Simulation summary

* La3In2 [I4/mmm]: MS0 formation energy from the elements -0.45 eV/atom
* In4PAs3 [Pm]: DFT-LDA formation energy from the elements -0.19 eV/atom
* GaAlSb2 [Pmm2]: PET-MAD-S 1.6 (machine-learned potential) formation energy from the elements -0.25 eV/atom
* Cd2SbAsS4Br2 [Cm]: vdW-DF formation energy from the elements -0.76 eV/atom
* Ga2Al4PNAs4 [Cm]: PET-OMAD-S (machine-learned potential) formation energy from the elements -0.42 eV/atom
* ZnAl4As4Se [R3m]: r²SCAN formation energy from the elements -0.67 eV/atom
* BaSr2SiO5 [Fmmm]: SevenNet-0+D3(BJ) (machine-learned potential) formation energy from the elements -3.03 eV/atom
* Sc3ZrAs2 [P-4m2]: PET-MAD-S 1.6 (machine-learned potential) formation energy from the elements -1.06 eV/atom